crystal	system	theory	remark	result
amorphous phase of In-Ga-Zn-O with 3:2:1 cation stoichiometry	O atom (neighbours In at 2.06 Å (which has 4 O), In at 2.21 Å (5 O), In at 2.21 Å (6 O), In at 2.37 Å (6 O); 2.76 Å from the defect) at an O vacancy (charge +2; the missing O was bonded to 4 In; nearest metals In at 2.2 Å, In at 2.4 Å, In at 2.5 Å, In at 2.5 Å and In at 3.0 Å)	HSE06 on r²SCAN geometries	such values missed their lab check; a learned potential made the glass	quadrupole coupling C_Q of ¹⁷O -3.00 MHz; field-gradient asymmetry η 0.56
GaP (F-43m) with 6.25% of the Ga atoms replaced by C (1.5×10²¹ cm⁻³)	without spin-orbit coupling, periodic arrangement of neutral dopant atoms, undoped bulk r2SCAN cell dimensions	TASK on r²SCAN geometries	not checked against measurements	shift of the valence band edge on doping (aligned at the host's cores) -0.051 eV; spectral weight kept by the valence band edge 92 %; share of the valence band edge on C 0.9 %; spin splitting of the valence band edge (minority minus majority) 0.031 eV; shift of the conduction band edge on doping (aligned at the host's cores) -0.096 eV; spectral weight kept by the conduction band edge 68 %
antiferrodistortive strontium titanium trioxide	molybdenum-on-titanium substitution, charge 0, spin 1, about C4h symmetry, nucleus: Ti with 6 O at 1.93 to 2.00 Å, 3.93 Å from the atom with the most spin, mean of 4 alike	DFT-HSE06	hardly checked against measurements for such a metal; some of the distortion may be the host's own; the orbital term is left out, and may be large	axial ⁴⁷Ti hyperfine coupling b (A∥ = a + 2b) 0.25 MHz
hexagonal boron nitride	hydrogen interstitial, total spin moment of 0 μB in the +1 charge state and 1 μB in the 0 charge state	HISS	one charge is never the lowest (negative U)	mass-weighted displacement ΔQ between the charge states (+1/0) 2.06 amu^½ Å; largest displacement of an atom between the charge states (+1/0) 0.58 Å